{"formula": "β-Si3N4(0001) with 6.0 × 10¹⁴ cm⁻² OH and 6.0 × 10¹⁴ cm⁻² NH", "case": "(cyclopentadienyl)tris(dimethylamido)hafnium adsorbed, 1.50 nm² cell, gas at 10 Pa", "xc": "transition-state theory on optB88-vdW//r2SCAN+rVV10", "remark": "not checked against measurements; the slab has a lower form", "log₁₀ of the equilibrium fractional surface coverage of the undissociated molecule at 250 °C, reactions excluded": -7.4}
{"formula": "non-crystalline SiO2 with 4.1 surface OH groups per square nanometer", "case": "RuO4 adsorbed on a full inhibitor layer of trimethoxy(propyl)silane (bound by Si(nPr)(OMe)3 + H* → SiC5H13O2* + CH4O; 2.8 per nm²), 1.45 nm² cell, gas at 10 Pa", "xc": "transition-state theory on r2SCAN+rVV10", "remark": "not checked against measurements; one patch of a glass that a learned potential made; the slab has a lower form; with estimated vibrations", "log₁₀ of the equilibrium fractional surface coverage of the undissociated molecule at 250 °C, reactions excluded": -8.6}